{"formula": "rock-salt TiC", "sg": "Fm-3m", "xc": "DFT-PBEsol", "phonon-limited resistivity at 300 K along the best direction [μΩ cm]": 12.50, "ratio of the highest to the lowest resistivity by direction": 1.00, "phonon-limited resistivity at 77 K by Ziman's formula [μΩ cm]": 0.42, "rise of the phonon-limited resistivity with temperature at 300 K [% per K]": 0.565, "Drude lifetime of the electrons at 300 K [fs]": 30.3, "plasma energy in PBEsol [eV]": 3.59}
{"formula": "La5Si2Te2", "sg": "Cmce", "xc": "DFT-r2SCAN", "formation energy [eV/atom]": -1.21}
{"formula": "TiTa3N4", "sg": "Pm-3m", "xc": "DFT-r2SCAN", "contrast of the reflectance between polarisations at 633 nm [points]": 0, "mean ε2 of the transitions between bands from 800 to 2500 nm": 9.7, "mean absorption of a small sphere in water from 700 to 1350 nm [μm² per μm³]": 0.62, "mean absorption of a small sphere in water from 400 to 700 nm [μm² per μm³]": 13.7}
{"formula": "Mg2AsN3", "sg": "Cmc21", "xc": "DFT-r2SCAN", "electronic permittivity by r2SCAN": 4.37}
{"formula": "Zn3InAlO6", "sg": "R3m", "xc": "DFT-HSE06", "formation energy [eV/atom]": -1.92}
{"formula": "Pr2Rh2Cu", "sg": "Cmce", "case": "(130) facet", "xc": "DFT-r2SCAN", "surface energy [J/m2]": 1.25}
{"formula": "antimony oxysulfide", "sg": "P4/nmm", "xc": "G0W0 with spin-orbit coupling", "theoretical band gap [eV]": 0.23}
{"formula": "R-12", "sg": "Fdd2", "xc": "r2SCAN+D4", "formation energy [eV/atom]": -1.13}
{"formula": "CdZn2Se3", "sg": "Cc", "xc": "DFT-r2SCAN", "volume [Å³/atom]": 24.6}
{"formula": "CaGaSn", "sg": "P6_3/mmc", "case": "(10-16) facet", "xc": "DFT-r2SCAN", "surface energy [J/m2]": 0.76}
{"formula": "indium tellurate", "sg": "P321", "xc": "r2SCAN with the gap of HSE06, with independent particles", "film's extinction coefficient k at 532 nm": 0.00, "film's refractive index n at 532 nm": 1.99}
{"formula": "BaGd2S4", "sg": "Pnma", "xc": "DFT-HSE06", "theoretical band gap [eV]": 2.66}